First-principles data

Mn3FeSi4 [#146]
functional: LDA
lattice parameter a: 6.255 Å
lattice constant c: 7.625 Å
theoretical density: 6.420 g/cm³
average nearest-neighbor distance: 2.244 Å
minimum first-shell distance around Mn: 2.251 Å
distance from Mn to its farthest first-shell neighbor: 2.724 Å

Ti2Ni2GeSi [#11], -0.5% biaxial strain parallel to (010)
functional: r2SCAN
lattice parameter a: 6.153 Å
unit-cell edge length b: 3.697 Å
lattice constant c: 7.008 Å
theoretical density: 6.539 g/cm³
average nearest-neighbor distance: 2.404 Å
minimum first-shell distance around Ni: 2.285 Å

ErHfC4 [#47], +1% biaxial strain parallel to (010)
functional: PBEsol
lattice parameter a: 2.733 Å
unit-cell edge length b: 3.608 Å
lattice constant c: 6.197 Å
theoretical density: 10.70 g/cm³
average nearest-neighbor distance: 1.895 Å
minimum first-shell distance around Hf: 2.380 Å

SmNdFe4Co13 [#160]
functional: PBE
lattice parameter a: 8.387 Å
lattice constant c: 12.27 Å

ordered ZrBr2.5Cl1.5 [#1]
functional: PBE+D3(BJ)
lattice parameter a: 6.370 Å
unit-cell edge length b: 6.505 Å
lattice constant c: 7.761 Å
theoretical density: 3.710 g/cm³
average nearest-neighbor distance: 2.490 Å
minimum first-shell distance around Cl: 2.331 Å

MgScYO4 [#39]
functional: PBE
lattice parameter a: 5.458 Å
unit-cell edge length b: 5.510 Å
lattice constant c: 11.46 Å
theoretical density: 4.283 g/cm³
average nearest-neighbor distance: 2.018 Å
minimum first-shell distance around O: 1.960 Å

Nd2Ni3Si2 [#14]
functional: PBE
lattice parameter a: 6.789 Å
unit-cell edge length b: 6.167 Å
lattice constant c: 12.02 Å
lattice parameter β (conventional cell): 90.70 degrees

zinc aluminate spinel
functional: PBE
lattice parameter a: 8.177 Å
theoretical density: 4.454 g/cm³
average nearest-neighbor distance: 1.939 Å
minimum first-shell distance around O: 1.933 Å
distance from O to its farthest first-shell neighbor: 1.975 Å
observed: a = 8.08 Å (spinel), density 4.58 g/cm³ (spinel, specific gravity)

SnZn3Fe8O16 [#115]
functional: PBE+U
lattice parameter a: 6.072 Å
lattice constant c: 8.628 Å

Zr2Se3S [Cm], +1% biaxial strain in the (100) plane
functional: PBE+D3(BJ)
lattice parameter a: 13.53 Å
unit-cell edge length b: 3.746 Å
lattice constant c: 6.476 Å
theoretical density: 5.204 g/cm³
average nearest-neighbor distance: 2.621 Å
minimum first-shell distance around Zr: 2.557 Å

BSCCO-2212 (Bi2Sr2CaCu2O8) [#139], P = 4.5 GPa
functional: PBE+D3(BJ)
lattice parameter a: 3.687 Å
lattice constant c: 30.19 Å
theoretical density: 7.188 g/cm³
average nearest-neighbor distance: 2.139 Å
minimum first-shell distance around Bi: 2.056 Å
distance from Bi to its farthest first-shell neighbor: 2.056 Å
observed: Bi2Sr2CaCu2O8 (2212, I4/mmm) at ambient pressure: density 6.4 g/cm³; Bi2Sr2CaCu2O8 (Bi2212, I4/mmm) at ambient pressure: a = 3.814 Å (approximate, pseudo-tetragonal cell)

fluorite-type PtSn2
functional: PBEsol
lattice parameter a: 6.452 Å
theoretical density: 10.70 g/cm³
average nearest-neighbor distance: 2.794 Å
minimum first-shell distance around Sn: 2.794 Å
distance from Sn to its farthest first-shell neighbor: 2.794 Å
observed: a = 6.43 Å (fluorite type (C1), 298 K)